Calculated properties

We ran PBEsol ΔSCF on r2SCAN+rVV10 geometries on a surface Hf atom (bonded to 6 O, and to Cl of the adsorbate; 1.1 Å below the adsorbate-free surface's top heavy atom; one of 2 alike) beside intact adsorbed HfCl4 on hydroxylated monoclinic HfO2(001), with 7.6 bridging OH per nm² (coverage 0.95 per nm²) (remark: its lab check passed, but had no case like this; partly dissociated, with a bond stretched by over 18%; less sure for a transition metal in a compound) and found that its hafnium 4f7/2 core-electron binding energy shift (ΔCEBE) from the same level in the substrate is -0.05 eV.
When the Al_{Zr}-La_{Hf} complex in hafnium zirconate in Pc (polar orthorhombic phase, Hf and Zr in alternate (001) planes, charge -1, spin 1/2, about C1 symmetry, nucleus: La with 8 O at 2.32 to 2.77 Å, part of the defect, 2.49 Å from the atom with the most spin) is calculated with r2SCAN on HSE06 geometries (remark: this charge is never the stable one), the net unpaired spin inside the atomic Voronoi polyhedron is 0.013 electrons.
We ran transition-state theory on r2SCAN+rVV10 on the reaction Si-O + H2 → Si-H + H-O of one molecule with one Si-O bond in amorphous SiO2 of ordinary density, built by bond switching (at one 1.62 Å bond picked for a low transition state, with the attacked Si bonded to 4 O, and the leaving O to 2 Si at an angle of 122° to the bond) (remark: not checked against measurements; the glass is a bond-switching model; the attacked bond doesn't fully break; no tunnelling or back reaction) and found that its log10(A/s⁻¹) at 25 °C (ZPE term included in A) is 11.3, its log10 of the first-order rate constant in s⁻¹ at 400 °C for a molecule adjacent to the bond is -3.6, its log10 of the reaction rate per bond in s⁻¹ at 400 °C, in equilibrium with the gas at 1 bar is -7.7, its log10(A/s⁻¹) at 400 °C (ZPE term included in A) is 11.2, its log10 of the first-order rate constant in s⁻¹ at 900 °C for a molecule adjacent to the bond is 2.5 and its log10 of the reaction rate per bond in s⁻¹ at 900 °C, in equilibrium with the gas at 1 bar is -1.6.
When the gas-phase reaction of ReCl₅ with HN(CH₃)₂ to form Re(N(CH₃)₂)Cl₄ by proton transfer and HCl elimination is calculated with transition-state theory with Eckart tunneling on r2SCAN-D4//ωB97X-D3(BJ) (remark: the same calculation in ωB97M-V missed its lab check on rates; strong spin-orbit coupling is left out), the log10 k at 100 °C (high-pressure limit, k in cm³ molecule⁻¹ s⁻¹) is -14.5, the log10 k at 200 °C (high-pressure limit, k in cm³ molecule⁻¹ s⁻¹) is -14.5, the log10 k at 300 °C (high-pressure limit, k in cm³ molecule⁻¹ s⁻¹) is -14.4 and the log10 k at 400 °C (high-pressure limit, k in cm³ molecule⁻¹ s⁻¹) is -14.3.
We ran r2SCAN on HSE06 geometries on the Zr_{La}-V_{O} complex in hexagonal lanthanum sesquioxide in P-3m1 (charge -2, spin 3/2, on the O site with 4 La at a mean 2.39 Å, about C3v symmetry, nucleus: O with 4 La at 2.35 to 2.43 Å, 2.39 Å from the atom with the most spin, mean of 6 alike) (remark: in a test radical the isotropic part was over 25% off the all-electron value) and found that its ¹⁷O A_iso is -1.14 MHz and its electron–nuclear dipolar coupling constant T for ¹⁷O (A∥ = A_iso + 2T) is -0.66 MHz.
When Bi on Ga's site in zinc-blende GaAs in F-43m (net spin 1 μB at charge +1 and 0 μB at charge 0) is calculated with HISS (remark: such barriers missed their lab check, and real ones can be far lower), the ΔEb for electron capture, q = +1 (classical, from potential energy curves along the configuration coordinate) is 0.81 eV, the Marcus barrier for conduction-band electron capture by the +1 charge state is 0.86 eV, the classical hole capture barrier at charge 0 from the configuration coordinate diagram is 2.11 eV and the hole capture barrier from Marcus theory (initial charge state 0) is 1.61 eV.
When gaseous InH2(NiPr2) (name: (diisopropylamido)dihydridoindium) is calculated with G0W0@ωB97X-D3(BJ)//ωB97X-D3(BJ) (remark: not checked against measurements), the binding energy of occupied level 20, counted from the highest, with levels of like energy grouped is 24.8 eV and the binding energy of occupied level 21, counted from the highest, with levels of like energy grouped is 27.3 eV.
We ran LC-ωPBE-D3(BJ)/SMD//B3LYP-D4 on the aqueous cleavage of the Si-O bond of Si(OH)-O at a corner of the cube Si8O12, whose other corners bear H (a cluster model of SiO2) by F⁻ (3 further explicit waters, etchant at 1 mol/L, associative path) (remark: this method missed its lab check) and found that its effective activation Gibbs energy at 25 °C (maximum rise above the lowest preceding minimum, reactants included) is 73.2 kJ mol⁻¹ and its log10 of the reaction rate per bond in 1/s from the Eyring equation at 25 °C with 1 M etchant is 0.0.
We ran PBEsol on r2SCAN geometries on W-site In in amorphous Ta₄₀W₃₅Si₂₅ (averaged over the different sites) (remark: not checked against measurements; a learned potential made the glass; only 1 site gave a value; sites were chosen for an easy hop of the host's atom) and found that its Eb(solute–V_W), neighbouring pair, positive for attraction is 0.09 eV, its energy barrier for hopping into an adjacent W vacancy is 1.04 eV and its Ea(vacancy hop) − Ea(W self-hop), from barrier difference minus vacancy binding is -1.79 eV.
We ran RPBE on rescaled r2SCAN geometries on a free-standing 1.11 nm thick (10-11) film of titanium in P6₃/mmc (10 atomic layers, both surfaces Ti-terminated and cleaved 0.37 Å above the next layer, T = 300 K, transport along [11-2-3]) (remark: not checked against measurements; functionals differ widely on its moments) and found that its G_ball/W is 3.77 G₀/nm, its Sharvin conductance per unit cross section GSh/A is 0.259 ×10¹⁵ S/m², its ballistic G/A as a fraction of the bulk value is 0.387, its CRTA conductivity divided by the bulk value at identical τ is 0.139 and its percentage of ballistic conductance from the spin channel that dominates transport is 50 %.
We ran r2SCAN+rVV10 on polar orthorhombic (Pca21) Hf₀.₂₅Zr₀.₇₅O₂ with Si on 3.12% of the cation sites (zero stress, single Zr₂₄Hf₇SiO₆₄ SQS, homogeneous polarization switching via the tetragonal phase) (remark: not checked against measurements) and found that its polarisation switching barrier is 15.2 meV per formula unit, its energy offset of the reversed-polarization state from the starting state, without dopant migration is -0.4 meV per formula unit and its spontaneous polarisation along c, taken as half the switched charge is 47.9 μC/cm².
When the reaction of HF with Si(OH)₃(SiF₃) in water to give SiF₄ and SiH(OH)₃ (undissociated solutes at 1 mol L⁻¹ in pure water, no explicit solvent molecules) is calculated with PBE0-D3(BJ)/SMD//B3LYP-D4 (remark: checked against only a few measurements; the continuum hydrates HF too weakly), the Gibbs free energy of reaction at 25 °C is -128.7 kJ mol⁻¹.
When C on As's site at the B core of the 90° Shockley partial in BAs in F-43m (Burgers vector 1/6⟨112⟩, line along ⟨110⟩, glide plane (111), core structure: glide set, with the double-period reconstruction, one defect per 13.5 Å of line) is calculated with dielectric-dependent r2SCAN hybrid on r2SCAN geometries (remark: the same calculation in r2SCAN missed its lab check in Si; includes the potential of a charged line, which depends on the cell), the binding energy to the dislocation in charge state -1 (positive = attractive) is 0.39 eV.
When a Zn atom (bonded to 4 O; 3.70 Å from the defect) at an O vacancy (charge +2; the missing O was bonded to 2 In and 2 Zn; nearest metals Zn at 2.0 Å, In at 2.4 Å, Zn at 2.6 Å, In at 2.9 Å and Zn at 3.3 Å) in amorphous InZnO_x (In/Zn = 1/5) is calculated with DFT (r2SCAN) (remark: such values missed their lab check; a learned potential made the glass), the electric quadrupole interaction constant C_Q(⁶⁷Zn) is -12.1 MHz and the EFG tensor asymmetry is 0.67.
When the etch step PF3(g) → F (on 1 Al) + PF2 (on 1 O) (PF3 breaking its P-F bond) on bare amorphous Al2O3 (1.11 nm² cell) is calculated with HSE06-D3(BJ)//r2SCAN+rVV10 (remark: not checked against measurements; one patch of a glass that a learned potential made), the adsorption energy ΔE_ads of the unreacted species (more negative = more strongly bound) is -0.70 eV and the energy of reaction (infinitely separated reactants to product) is -2.20 eV.
We ran rev-vdW-DF2 on the band of the C-C stretch of CH3 bonded to C (mixed with the N-C stretch of CH2 bonded to C and N; Si-N stretch of N bonded to two C and Si; the lower in wavenumber of 2 such; one mode per cell) at the reacting site after the step Si-H* + Hf(NEtMe)4 → Si-NEtMe* + HfH(NEtMe)3 on Si(100)-(2×1), with one H on each dimer atom (1.2 nm² cell) (remark: not checked against measurements; the product may have lower forms) and found that its integrated IR absorption intensity per cell, polarised along the surface normal is 14 km/mol.